Computed values

compound; system; functional; remark; energy gained by binding H, relative to interstitial H 1.8 Å into a-Si3N4, for EF at the GaN valence-band edge [eV]
N dangling bond (backed by two Si) with added H near the interface of Si3N4 on the polar faces of GaN; Si3N4/GaN interface #2 (N-polar, (000-1)), 2.5 Å on the amorphous Si3N4 side; HSE06; "one site in one model; a lower structure may be missing; a form with H as a separate proton is probably lower; not checked against measurements"; -3.53